DFT results

When L10 CoNi (P4/mmm) (external pressure of 15 GPa) is calculated with vdW-DF-cx (remark: without LO-TO splitting), the highest-frequency Γ mode without LO–TO splitting is 343 cm-1.
When RuCoSi4 (R-3m) is calculated with PET-OMat-S (machine-learned potential) (remark: without LO-TO splitting), the highest-frequency Γ mode without LO–TO splitting is 335 cm-1.